{"formula": "tetragonal Ba4P2O", "sg": "I4mm, tetragonal", "xc": "r2SCAN+rVV10", "density [g/cm³]": 4.76, "energy above competing phases [meV/atom]": 9, "cohesive energy [eV/atom]": 4.41}
{"formula": "CuZr3Te6", "sg": "P21/m", "xc": "PBEsol", "density [g/cm³]": 6.74, "states at Fermi level [per eV per atom]": 0.27}
{"formula": "orthorhombic BaSr2Br5Cl", "sg": "Amm2, orthorhombic", "xc": "r²SCAN", "density [g/cm³]": 4.51, "energy above competing phases [meV/atom]": 19, "cohesive energy [eV/atom]": 4.03}
{"formula": "LuGaSiO5", "sg": "Pbam", "xc": "r²SCAN", "density [g/cm³]": 7.20, "energy above competing phases [meV/atom]": 87, "cohesive energy [eV/atom]": 6.22}
{"formula": "rhombohedral FrBaP", "sg": "R-3m, rhombohedral", "xc": "r2SCAN+rVV10", "density [g/cm³]": 4.96}
{"formula": "orthorhombic AcSiH", "sg": "Cmcm, orthorhombic", "xc": "r²SCAN", "density [g/cm³]": 6.96, "energy above competing phases [meV/atom]": -82, "cohesive energy [eV/atom]": 4.25, "states at Fermi level [per eV per atom]": 0.18}
{"formula": "tetragonal LaCo2B2C", "sg": "I4/mmm, tetragonal", "xc": "r²SCAN", "density [g/cm³]": 6.85, "energy above competing phases [meV/atom]": 111, "cohesive energy [eV/atom]": 5.85, "states at Fermi level [per eV per atom]": 0.35}
{"formula": "hexagonal Sc2TiGeC2", "sg": "P6_3/mmc, hexagonal", "xc": "r²SCAN", "density [g/cm³]": 4.56, "energy above competing phases [meV/atom]": 51, "cohesive energy [eV/atom]": 6.10, "states at Fermi level [per eV per atom]": 0.22}
{"formula": "V2CS", "sg": "P63/mmc", "xc": "r²SCAN", "density [g/cm³]": 5.37, "cohesive energy [eV/atom]": 5.82, "states at Fermi level [per eV per atom]": 0.676}
{"formula": "monoclinic YPS", "sg": "P2_1/m, monoclinic", "xc": "r2SCAN+rVV10", "density [g/cm³]": 4.31, "energy above competing phases [meV/atom]": 14, "cohesive energy [eV/atom]": 5.48, "states at Fermi level [per eV per atom]": 0.01}
{"formula": "ThIrSb", "sg": "F-43m", "xc": "r²SCAN", "density [g/cm³]": 11.86, "cohesive energy [eV/atom]": 6.26}
{"formula": "hexagonal Ni2SbTe2", "sg": "P6_3/mmc, hexagonal", "xc": "r²SCAN", "density [g/cm³]": 7.55, "cohesive energy [eV/atom]": 3.55, "states at Fermi level [per eV per atom]": 0.44}